With r2SCAN, we obtain for cubic KLaHf₂O₆ (Fm3̄m, #225) an energy difference ΔE with respect to the Amm2 phase of 90.77 meV/atom.